First-principles data

BiRb3F7 [Cm]; DFT (r2SCAN); electron band mass: 17.00 mₑ
CrGeOS [P1]; DFT (r2SCAN); electron band mass: 0.92 mₑ